Computed values

- fcc Co, ruthenium substitutional (Ru_Co): RPBE solute local moment 0.8 Bohr magnetons, ΔM_tot (defective minus pristine cell) -1.3 Bohr magnetons